Crystal  Symmetry  System  Method  Remark  Result
ZrN  Fm-3m  under (110)[1-10] shear, all other stress components relaxed  r²SCAN  past the first instability in r2SCAN  deformation energy (14% strain in shear) 145.6 meV/atom; deformation energy (17.5% strain in shear) 213.3 meV/atom; deformation energy (18.8% strain in shear) 239.2 meV/atom; deformation energy (21% strain in shear) 281.2 meV/atom; deformation energy (24.5% strain in shear) 347.2 meV/atom
Ru  P63/mmc  ordered alloy with Se substituting for 1 of 16 Ru atoms, neutral Ru15Se cell of symmetry Pm, in tension along [0001], other stresses relaxed  r²SCAN  run without spin, though a magnetic state lies lower at the highest stress; the cell distorts with no load, and only one orientation of that was followed  strain energy at 1% tensile strain 1.7 meV/atom; strain energy at 2.5% tensile strain 10.7 meV/atom; strain energy at 5% tensile strain 41.5 meV/atom; strain energy at 7.5% tensile strain 88.2 meV/atom; strain energy at 8.8% tensile strain 115.8 meV/atom; strain energy at 10% tensile strain 144.9 meV/atom
Ge  Fd-3m  ordered alloy with O substituting for 1 of 16 Ge atoms, uncharged Imm2 Ge15O, stretched in the [111] direction, transverse and shear stresses relaxed  r²SCAN  the cell distorts with no load, and only one orientation of that was followed  strain energy at 1% tensile strain 0.9 meV/atom; strain energy at 2.5% tensile strain 5.1 meV/atom; strain energy at 5% tensile strain 19.5 meV/atom; strain energy at 7.5% tensile strain 41.8 meV/atom; strain energy at 10% tensile strain 70.6 meV/atom; strain energy at 12.5% tensile strain 104.0 meV/atom